Task: estimate the r2SCAN molecular dynamics result for the recoil ejection of SiHBr from the surface of initially bare Si(100), with buckled dimers (p(2×2)), then modified (added HBr: 5.1 per nm²) (kick along the outward normal to the group SiHBr as a whole, which has 2 Si-Si bonds to the surface and whose Si lies 2.12 Å below the highest atom, 1.18 nm² cell at 0 K, one trajectory after a recoil of 10.37 eV).
Answer: m(SiHBr) within the atomic spheres at t = 13.53 fs 0.00 μ_B, m(SiHBr) within the atomic spheres at t = 26.5 fs 0.00 μ_B, m(SiHBr) within the atomic spheres at t = 39.7 fs 0.00 μ_B, m(SiHBr) within the atomic spheres at t = 57.3 fs 0.00 μ_B, m(SiHBr) within the atomic spheres at t = 74.9 fs 0.41 μ_B and m(SiHBr) within the atomic spheres at t = 96.9 fs 0.22 μ_B